DFT results

CuAg₁₂Au₅ in C2/m, #12 by DFT (r2SCAN) → average Bader volume of Cu 13.3 Å³, average Bader volume of Ag 16.3 Å³, average Bader volume of Au 19.5 Å³